DFT results

Crystal  Symmetry  System  Functional  Average DOS within approximately ±0.2 eV of the Fermi level [states/eV per atom]
ordered Zr0.5Ti0.5Si2 (110)  Pmma, No. 51  7.6 Å film  DFT (r2SCAN)  0.335